Cu2Pt3 in R-3m
functional: vdW-DF3-opt1
DOS near EF (about ±0.2 eV): 0.825 states/eV per atom